{"formula": "a-InGaZnO4 (low density, 4.75 g/cc)", "case": "O atom (bonded to 2 In and 2 Zn; 3.85 Å from the defect) at interstitial H (charge +1; as a hydroxyl; nearest metals Ga at 2.4 Å, In at 2.7 Å, Ga at 3.3 Å, Zn at 3.5 Å and Ga at 3.7 Å)", "xc": "r²SCAN", "remark": "not checked against measurements; a learned potential made the glass; without the cell's charged background, about 0.2 eV higher per unit of positive charge; with the core hole its sign may differ", "initial-state O 1s binding-energy shift (relative to its element's mean in the defect-free film) [eV]": 0.27, "initial-state O 1s binding-energy shift (relative to the same atom without the defect) [eV]": 0.02}
{"formula": "non-crystalline In–Ga–Zn oxide with [In]:[Ga]:[Zn] = 1:3:2", "case": "O atom (bonded to 2 Ga and 1 Zn; 3.09 Å from the defect) at interstitial H (charge -1; as a hydroxyl; nearest metals Zn at 2.6 Å, Ga at 2.6 Å, Ga at 2.7 Å, In at 3.3 Å and In at 3.3 Å)", "xc": "r²SCAN", "remark": "not checked against measurements; a learned potential made the glass; metals trap two of the electrons, and in HSE06 such forms are almost never as stable as charge +1; without the cell's charged background, about 0.2 eV higher per unit of positive charge; with the core hole its sign may differ", "initial-state O 1s binding-energy shift (relative to its element's mean in the defect-free film) [eV]": 0.18, "initial-state O 1s binding-energy shift (relative to the same atom without the defect) [eV]": 0.05}
{"formula": "non-crystalline In–Ga–Zn oxide with [In]:[Ga]:[Zn] = 2:1:3", "case": "O atom (bonded to 1 In and 3 Zn; to 1 In, 1 Ga and 2 Zn without the defect; 3.84 Å from the defect) at an O vacancy (charge 0; the missing O was bonded to 1 In, 1 Ga and 2 Zn; nearest metals Zn at 1.7 Å, In at 1.7 Å, Ga at 2.0 Å, Zn at 2.4 Å and Zn at 3.5 Å)", "xc": "r²SCAN", "remark": "not checked against measurements; a learned potential made the glass; it may ionize in a larger cell; includes a lasting rearrangement of the glass; with the core hole its sign may differ", "initial-state O 1s binding-energy shift (relative to its element's mean in the defect-free film) [eV]": -0.02, "initial-state O 1s binding-energy shift (relative to the same atom without the defect) [eV]": 0.51}
{"formula": "amorphous In-Ga-Zn oxide (In:Ga:Zn = 4:2:3)", "case": "O atom (bonded to 3 In and 1 Zn; 3.64 Å from the defect) at an O vacancy holding two H (charge +2; as one H on metal and a hydroxyl; the missing O was bonded to 3 In; nearest metals In at 2.1 Å, In at 2.5 Å, Zn at 2.8 Å, In at 2.9 Å and Zn at 3.4 Å)", "xc": "r²SCAN", "remark": "not checked against measurements; a learned potential made the glass; without the cell's charged background, about 0.2 eV higher per unit of positive charge; with the core hole its sign may differ", "initial-state O 1s binding-energy shift (relative to its element's mean in the defect-free film) [eV]": -0.09, "initial-state O 1s binding-energy shift (relative to the same atom without the defect) [eV]": 0.11}
{"formula": "amorphous indium gallium oxide with an atomic In:Ga ratio of 1:5", "case": "O atom (bonded to 1 In and 2 Ga; 3.13 Å from the defect) at interstitial H (charge +1; as a hydroxyl; nearest metals Ga at 2.3 Å, Ga at 2.4 Å, Ga at 2.5 Å, In at 3.1 Å and In at 3.2 Å)", "xc": "r²SCAN", "remark": "not checked against measurements; a learned potential made the glass; without the cell's charged background, about 0.2 eV higher per unit of positive charge; with the core hole its sign may differ", "initial-state O 1s binding-energy shift (relative to its element's mean in the defect-free film) [eV]": 0.45, "initial-state O 1s binding-energy shift (relative to the same atom without the defect) [eV]": 0.07}
{"formula": "amorphous In-Ga oxide (In:Ga = 3:1)", "case": "O atom (bonded to 3 In and 1 Ga; 3.06 Å from the defect) at an O vacancy (charge 0; the missing O was bonded to 3 In; nearest metals In at 1.8 Å, In at 2.2 Å, In at 2.3 Å, In at 2.8 Å and Ga at 3.8 Å)", "xc": "r²SCAN", "remark": "not checked against measurements; a learned potential made the glass; with the core hole its sign may differ", "initial-state O 1s binding-energy shift (relative to its element's mean in the defect-free film) [eV]": 0.29, "initial-state O 1s binding-energy shift (relative to the same atom without the defect) [eV]": 0.13}
{"formula": "non-crystalline In–Ga–Zn oxide with [In]:[Ga]:[Zn] = 3:2:1", "case": "O atom (bonded to 2 In, 1 Ga and 1 Zn; 2.60 Å from the defect) at an O vacancy holding one H (charge -1; as H on metal; the missing O was bonded to 3 In and 1 Ga; nearest metals Ga at 1.6 Å, In at 1.7 Å, In at 2.3 Å, In at 2.5 Å and Ga at 3.7 Å)", "xc": "r²SCAN", "remark": "not checked against measurements; a learned potential made the glass; it may ionize in a larger cell; metals trap two of the electrons, and in HSE06 such forms are almost never as stable as charge +1; without the cell's charged background, about 0.2 eV higher per unit of positive charge; with the core hole its sign may differ", "initial-state O 1s binding-energy shift (relative to its element's mean in the defect-free film) [eV]": 0.03, "initial-state O 1s binding-energy shift (relative to the same atom without the defect) [eV]": -0.36}
{"formula": "non-crystalline In–Ga–Zn oxide with [In]:[Ga]:[Zn] = 1:1:2", "case": "O atom (bonded to 1 In and 2 Zn; 2.88 Å from the defect) at interstitial H (charge -1; as H on metal; nearest metals Zn at 1.7 Å, In at 2.0 Å, Zn at 2.5 Å, Ga at 3.1 Å and Zn at 3.1 Å)", "xc": "r²SCAN", "remark": "not checked against measurements; a learned potential made the glass; usually not the lowest form at this charge; without the cell's charged background, about 0.2 eV higher per unit of positive charge; with the core hole its sign may differ", "initial-state O 1s binding-energy shift (relative to its element's mean in the defect-free film) [eV]": -0.41, "initial-state O 1s binding-energy shift (relative to the same atom without the defect) [eV]": -0.30}